1. low-cristobalite SiO2(101) (single-silanol coverage: 4.9 nm⁻²), band of the symmetric N-C stretch of CH3 bonded to N (2 modes per cell) at the reacting site after the step O-Mo(NMe2)3* → O-MoH(NMe2)2* + MeN=CH2 (earlier: Mo(NMe2)4 binds at O-H and loses NMe2 as HNMe2), cell area 1.6 nm²: PBEsol (remark: the product may have lower forms) mean internuclear distance r of the bonds taking part in the stretch 1.455 Å
2. bare ruthenium (0001) substrate, band of the C-H stretch of CH3 bonded to N (the higher in wavenumber of 2 such; 2 modes per cell) at the reacting site before the step SiMe3* → SiMe2* + Me* (earlier: SiMe3(NMe2) dissociates at its bond to NMe2), cell area 1.0 nm²: rev-vdW-DF2 mean internuclear distance r of the bonds taking part in the stretch 1.109 Å
3. amorphous InGaZnO4 with 6.9 OH/nm², band of the symmetric In-O stretch of OH bonded to In and Zr (mixed with the Zr-O stretch of OH bonded to In and Zr; antisymmetric Zn-O stretch of O bonded to two Zn and Zr; one mode per cell) at the reacting site after the step O-ZrCl3* + H2O → O-ZrCl2(OH)* + HCl (earlier: ZrCl4 binds at O-H and loses Cl as HCl), cell area 1.2 nm²: rev-vdW-DF2 (remark: one small patch, and a learned potential made the glass; other bonds also changed, which the equation doesn't show; the product may have lower forms) mean internuclear distance r of the bonds taking part in the stretch 2.213 Å